DFT (r2SCAN) run on Sc₂BiS₄ (C2/m, #12) (remark: without LO-TO splitting) finished: ω_max(Γ) = 327 1/cm
PET-OMAD-S (machine-learned potential) run on Ga₂AlP₂As (P-3m1, #164) (remark: without LO-TO splitting) finished: ω_max(Γ) = 271 1/cm
DFT (r2SCAN) run on Ga₇NP₃Sb₃ (R3m, #160) finished: V/N = 22.5 Å³ per atom
MACE-MPA-0 (machine-learned potential) run on FePd₃ (R-3m, #166) finished: V/N = 14.8 Å³ per atom
DFT-LDA run on TiAuAl (F-43m, #216) finished: average electron effective mass = 0.61 mₑ
B3LYP run on SnSi2 (I-4m2), +2% biaxial strain in the (001) plane, other dimensions held finished: calculated energy band gap = 1.48 eV
BLYP run on Sc2HfCu2 (P-3m1), on the lattice of Sc2HfIr2 finished: DOS near EF (about ±0.2 eV) = 1.345 states/eV per atom
DFT (PBEsol) run on Fe₃CoMn₂ (P4/mmm, #123), pressure: 2.5 GPa (remark: doubtful) finished: V/N = 10.2 Å³ per atom
r2SCAN+SOC run on Nb₅Mo (Cmmm, #65), -1.2% uniaxial deformation along [010] finished: V/N = 17.6 Å³ per atom
OFR2 run on Ti₃ReAu₂ (P4/mmm, #123) finished: E_f = -0.47 eV atom⁻¹
SG4 run on SrPd2Al3 (P6/mmm) (remark: without LO-TO splitting) finished: ω_max(Γ) = 388 1/cm
DFT (PBEsol) run on Ga₃Al₂N₄P (Cm, #8) finished: frequency of the lowest Γ-point optical mode (negative values denote imaginary frequencies) = 101.2 1/cm